formula; symmetry; system; theory; remark; energy of formation [eV/atom]
PbFBr; Cmcm, #63; relaxed from Cmcm; SOGGA11; doubtful: it includes the strain energy of another functional's geometry; -1.4
ScPtCuTl; F-43m, #216; -; PET-OMat-S (machine-learned potential); -; -0.4
In2Al2PAs3; P3m1, #156; -; HSE06; doubtful: it includes the strain energy of another functional's geometry; -0.5
C6H10Cl4N4Ni; P-1; -; HSE06+D3(BJ); doubtful: it includes the strain energy of another functional's geometry; -0.3